Crystal & Symmetry & Functional & Bandgap calculated with spin–orbit coupling (SOC) [eV] \\
\hline
SrLa4AcGa5HfO18 & P3 & DFT-HSE06 & 5.54 \\